{"compound": "ordered In0.5Ga0.5Sn", "space_group": "P4/mmm, no. 123", "method": "DFT-r2SCAN", "interband ε2 (0.5 eV)": 125, "interband ε2 (0.75 eV)": 50, "interband ε2 (1 eV)": 36, "interband ε2 (1.25 eV)": 31, "interband ε2 (1.5 eV)": 32, "interband ε2 (2 eV)": 23}
{"compound": "Y2CoAu", "space_group": "P4/mmm", "method": "DFT-r2SCAN", "interband ε2 (3 eV)": 10, "interband ε2 (5 eV)": 8.8}
{"compound": "CaLaB12", "space_group": "P4/mmm", "method": "DFT-r2SCAN", "interband ε2 (0.5 eV)": 14, "interband ε2 (0.75 eV)": 7.1, "interband ε2 (1 eV)": 1.9, "interband ε2 (1.25 eV)": 0.78, "interband ε2 (1.5 eV)": 0.40, "interband ε2 (2 eV)": 0.53}
{"compound": "BaLaRu2Ge2", "space_group": "P4mm, no. 99", "method": "DFT-r2SCAN", "interband ε2 (3 eV)": 15, "interband ε2 (5 eV)": 7.2}
{"compound": "La3Zn2Ga4", "space_group": "C2/m, no. 12", "method": "DFT-r2SCAN", "interband ε2 (0.5 eV)": 63, "interband ε2 (0.75 eV)": 42, "interband ε2 (1 eV)": 24, "interband ε2 (1.25 eV)": 20, "interband ε2 (1.5 eV)": 15, "interband ε2 (2 eV)": 16}
{"compound": "Mg3AuGa3Ge2", "space_group": "P-62m", "method": "DFT-r2SCAN", "interband ε2 (0.5 eV)": 19, "interband ε2 (0.75 eV)": 28, "interband ε2 (1 eV)": 33, "interband ε2 (1.25 eV)": 29, "interband ε2 (1.5 eV)": 34, "interband ε2 (2 eV)": 43}
{"compound": "SrIr2Zn3", "space_group": "P6/mmm, no. 191", "method": "DFT-r2SCAN", "interband ε2 (3 eV)": 9.5, "interband ε2 (5 eV)": 7.2}
{"compound": "RbAu4In2", "space_group": "I4/mcm, no. 140", "method": "DFT-r2SCAN", "interband ε2 (3 eV)": 7.9, "interband ε2 (5 eV)": 3.7}
{"compound": "Yb2BeSi3", "space_group": "Fmmm, no. 69", "method": "DFT-r2SCAN", "interband ε2 (0.5 eV)": 44, "interband ε2 (0.75 eV)": 37, "interband ε2 (1 eV)": 18, "interband ε2 (1.25 eV)": 16, "interband ε2 (1.5 eV)": 13, "interband ε2 (2 eV)": 14}
{"compound": "WMoBeB", "space_group": "Amm2", "method": "DFT-r2SCAN", "interband ε2 (3 eV)": 16, "interband ε2 (5 eV)": 18}
{"compound": "Cu6Si", "space_group": "R-3m", "method": "DFT-r2SCAN", "interband ε2 (0.5 eV)": 53, "interband ε2 (0.75 eV)": 14, "interband ε2 (1 eV)": 12, "interband ε2 (1.25 eV)": 13, "interband ε2 (1.5 eV)": 9.0, "interband ε2 (2 eV)": 7.7}
{"compound": "LaNiAg", "space_group": "Cmcm, no. 63", "method": "DFT-r2SCAN", "interband ε2 (0.5 eV)": 37, "interband ε2 (0.75 eV)": 41, "interband ε2 (1 eV)": 31, "interband ε2 (1.25 eV)": 28, "interband ε2 (1.5 eV)": 25, "interband ε2 (2 eV)": 16}
{"compound": "La2Ni2Sn", "space_group": "C2/c", "method": "DFT-r2SCAN", "interband ε2 (0.5 eV)": 68, "interband ε2 (0.75 eV)": 48, "interband ε2 (1 eV)": 39, "interband ε2 (1.25 eV)": 31, "interband ε2 (1.5 eV)": 26, "interband ε2 (2 eV)": 22}
{"compound": "Y3CuGa3Sn2", "space_group": "P-62m, no. 189", "method": "DFT-r2SCAN", "interband ε2 (0.5 eV)": 25, "interband ε2 (0.75 eV)": 19, "interband ε2 (1 eV)": 27, "interband ε2 (1.25 eV)": 36, "interband ε2 (1.5 eV)": 35, "interband ε2 (2 eV)": 24}
{"compound": "WRhB", "space_group": "Cmcm, no. 63", "method": "DFT-r2SCAN", "interband ε2 (3 eV)": 23, "interband ε2 (5 eV)": 10}
{"compound": "TiPd3Au4", "space_group": "Immm, no. 71", "method": "DFT-r2SCAN", "interband ε2 (0.5 eV)": 46, "interband ε2 (0.75 eV)": 31, "interband ε2 (1 eV)": 29, "interband ε2 (1.25 eV)": 38, "interband ε2 (1.5 eV)": 57, "interband ε2 (2 eV)": 36}
{"compound": "Zr6C3ON2", "space_group": "C2/m", "method": "DFT-r2SCAN", "interband ε2 (3 eV)": 4.5, "interband ε2 (5 eV)": 7.5}
{"compound": "B2 PdBe", "space_group": "Pm-3m", "method": "DFT-r2SCAN", "interband ε2 (0.5 eV)": 22, "interband ε2 (0.75 eV)": 24, "interband ε2 (1 eV)": 18, "interband ε2 (1.25 eV)": 13, "interband ε2 (1.5 eV)": 11, "interband ε2 (2 eV)": 9.2}
{"compound": "La2Rh2Sn", "space_group": "Immm, no. 71", "method": "DFT-r2SCAN", "interband ε2 (0.5 eV)": 56, "interband ε2 (0.75 eV)": 32, "interband ε2 (1 eV)": 24, "interband ε2 (1.25 eV)": 22, "interband ε2 (1.5 eV)": 18, "interband ε2 (2 eV)": 18}
{"compound": "ScHf3Zn4", "space_group": "Pmmm, no. 47", "method": "DFT-r2SCAN", "interband ε2 (3 eV)": 13, "interband ε2 (5 eV)": 7.2}
{"compound": "Hf2RhAu", "space_group": "C2/m, no. 12", "method": "DFT-r2SCAN", "interband ε2 (3 eV)": 13, "interband ε2 (5 eV)": 12}
{"compound": "HfNbCAs", "space_group": "P-3m1, no. 164", "method": "DFT-r2SCAN", "interband ε2 (3 eV)": 14, "interband ε2 (5 eV)": 11}
{"compound": "Mg3ZnGa", "space_group": "P1, no. 1", "method": "DFT-r2SCAN", "interband ε2 (0.5 eV)": 161, "interband ε2 (0.75 eV)": 107, "interband ε2 (1 eV)": 78, "interband ε2 (1.25 eV)": 60, "interband ε2 (1.5 eV)": 48, "interband ε2 (2 eV)": 23}
{"compound": "Ca2In9Sn", "space_group": "P4/mmm", "method": "DFT-r2SCAN", "interband ε2 (0.5 eV)": 188, "interband ε2 (0.75 eV)": 132, "interband ε2 (1 eV)": 88, "interband ε2 (1.25 eV)": 56, "interband ε2 (1.5 eV)": 36, "interband ε2 (2 eV)": 15}
{"compound": "BaIr2GeP", "space_group": "I4mm, no. 107", "method": "DFT-r2SCAN", "interband ε2 (0.5 eV)": 8.7, "interband ε2 (0.75 eV)": 5.3, "interband ε2 (1 eV)": 5.7, "interband ε2 (1.25 eV)": 13, "interband ε2 (1.5 eV)": 14, "interband ε2 (2 eV)": 18}
{"compound": "Hf5CuSb3", "space_group": "P63/mcm, no. 193", "method": "DFT-r2SCAN", "interband ε2 (0.5 eV)": 68, "interband ε2 (0.75 eV)": 47, "interband ε2 (1 eV)": 34, "interband ε2 (1.25 eV)": 26, "interband ε2 (1.5 eV)": 22, "interband ε2 (2 eV)": 20}
{"compound": "Ni3C", "space_group": "Pnma", "method": "DFT-r2SCAN", "interband ε2 (0.5 eV)": 92, "interband ε2 (0.75 eV)": 68, "interband ε2 (1 eV)": 47, "interband ε2 (1.25 eV)": 36, "interband ε2 (1.5 eV)": 31, "interband ε2 (2 eV)": 17}
{"compound": "Pd6PtCu5", "space_group": "Cmmm", "method": "DFT-r2SCAN", "interband ε2 (3 eV)": 10, "interband ε2 (5 eV)": 6.0}
{"compound": "Y8CuSe7", "space_group": "Fm-3m, no. 225", "method": "DFT-r2SCAN", "interband ε2 (0.5 eV)": 36, "interband ε2 (0.75 eV)": 34, "interband ε2 (1 eV)": 23, "interband ε2 (1.25 eV)": 13, "interband ε2 (1.5 eV)": 8.3, "interband ε2 (2 eV)": 4.3}
{"compound": "Rh3PtGe4", "space_group": "Pm, no. 6", "method": "DFT-r2SCAN", "interband ε2 (0.5 eV)": 12, "interband ε2 (0.75 eV)": 11, "interband ε2 (1 eV)": 11, "interband ε2 (1.25 eV)": 13, "interband ε2 (1.5 eV)": 14, "interband ε2 (2 eV)": 21}
{"compound": "SrAg2Zn", "space_group": "Cmcm, no. 63", "method": "DFT-r2SCAN", "interband ε2 (0.5 eV)": 106, "interband ε2 (0.75 eV)": 52, "interband ε2 (1 eV)": 33, "interband ε2 (1.25 eV)": 25, "interband ε2 (1.5 eV)": 20, "interband ε2 (2 eV)": 12}
{"compound": "Ti3TaNi2", "space_group": "P4/mmm", "method": "DFT-r2SCAN", "interband ε2 (0.5 eV)": 113, "interband ε2 (0.75 eV)": 70, "interband ε2 (1 eV)": 47, "interband ε2 (1.25 eV)": 36, "interband ε2 (1.5 eV)": 29, "interband ε2 (2 eV)": 15}